tetragonal AlPd2ScSr (space group I-4m2) | r²SCAN | atomic volume 21.8 A^3/atom